{"compound": "GaIn4AsP4", "space_group": "R3m", "method": "rMS-RPBEl", "hole mass (harmonic mean over directions) [m_e]": 0.137}